First-principles data

transition-state theory on optB88-vdW//r²SCAN+rVV10 predicts that the reaction Ru(tmm)(CO)3 → Ru(tmm)(CO)2* + CO* (Ru(tmm)(CO)3 = tricarbonyl(trimethylenemethane)ruthenium) at a full inhibitor layer of CF3C2H4SH (bound by CF3C2H4SH → C3H4SF3* + ½ H2; 5.6 per nm²) on bare TiN(100) surface (1.78 nm² periodic slab, gas held at 10 Pa) (remark: not checked against measurements; from a constrained structure, not a true saddle; with estimated vibrations) has a log10 of the forward rate constant from the adsorbed state (s⁻¹) at 250 °C of -71.6.

transition-state theory on rev-vdW-DF2//r²SCAN+rVV10 gives the reaction C-H* + RuO4 → C-(RuO4·H)* on α-cristobalite SiO$_{2}$(101) with a surface OCH$_{3}$ density of 4.9 nm⁻² (1.63 nm² periodic slab, gas held at 10 Pa) (remark: this method missed its lab check on sticking probabilities) a log₁₀ of the net reaction rate per surface site (s⁻¹) at 150 °C, side reactions ignored of -6.6, a log₁₀ of the net reaction rate per surface site (s⁻¹) at 250 °C, side reactions ignored of -5.5, a log₁₀ of the net reaction rate per surface site (s⁻¹) at 350 °C, side reactions ignored of -4.7 and a log₁₀ of the net reaction rate per surface site (s⁻¹) at 450 °C, side reactions ignored of -5.1.

ωB97M-V//r²SCAN+rVV10 predicts that the reaction O-H* + GaMe3 → O-GaMe2* + CH4 (GaMe3 = trimethylgallium) at a full inhibitor layer of (dimethylamino)trimethylsilane (bound by SiMe3(NMe2) + H* → SiC3H9* + C2H7N; 2.5 per nm²), less one molecule per cell, on amorphous HfO2 with 6.7 OH per nm² (1.19 nm² cell) (remark: not checked against measurements; one patch of a glass that a learned potential made) has a transition-state energy relative to the separated reactants of -0.60 eV, an energy barrier with respect to the adsorbed state of 0.53 eV, a change in transition-state energy on inhibition, inhibited minus uninhibited, most favourable site on each surface of -0.23 eV, a ΔE$_{rxn}$ (separated reactants → adsorbed products) of -2.61 eV and an E(separated products) − E(separated reactants) of -2.30 eV.

r²SCAN+rVV10 predicts that tricarbonyl(trimethylenemethane)ruthenium adsorbed on a full inhibitor layer of pinacolborane (bound by HBpin → BC6H12O2* + ½ H2; 2.5 per nm²) on clean Ru(0001) (A = 1.57 nm² per cell) (remark: not checked against measurements) has an adsorption energy for molecular (undissociated) adsorption, negative if favourable of -0.50 eV.

optB88-vdW//r²SCAN+rVV10 predicts that the reaction HfCl4 → HfCl3* + Cl* at a full inhibitor layer of pinacolborane (bound by HBpin → BC6H12O2* + ½ H2; 2.7 per nm²), less one molecule per cell, on clean Cu(111) (A = 1.48 nm² per cell) (remark: not checked against measurements; an unconfirmed saddle; the inhibitors move aside, over an unknown barrier) has a transition-state energy relative to the separated reactants of -1.08 eV, an energy barrier with respect to the adsorbed state of 0.23 eV and a change in transition-state energy on inhibition, inhibited minus uninhibited, most favourable site on each surface of -0.38 eV.

transition-state theory on r²SCAN+rVV10 predicts that the reaction C7H18NSi* + H2O → SiMe3(NEt2) + OH* at a full inhibitor layer of (diethylamino)trimethylsilane (bound by SiMe3(NEt2) → SiC7H18N* + ½ H2; 2.0 per nm²) on clean W(110) (1.48 nm² periodic slab, gas held at 10 Pa) (remark: this method missed its lab check on layers' densities and losses; the loss may only thin the layer) has a log₁₀ of the net reaction rate per surface site (s⁻¹) at 150 °C, side reactions ignored of -7.0, a log₁₀ of the net reaction rate per surface site (s⁻¹) at 250 °C, side reactions ignored of -5.3, a log₁₀ of the net reaction rate per surface site (s⁻¹) at 350 °C, side reactions ignored of -4.1 and a log₁₀ of the net reaction rate per surface site (s⁻¹) at 450 °C, side reactions ignored of -3.3.